First-principles data

Q: What does DFT (r2SCAN) give for nitrogen impurity at the Σ5 (310)[001] symmetric tilt boundary in fcc copper (interstitial, 1.24 solute atoms per nm²)?
A: The shortest nitrogen-copper distance is 1.95 Å, the Bader charge on the nitrogen solute is -1.26 e and the additional expansion perpendicular to the boundary plane vs. the clean boundary is 0.09 Å.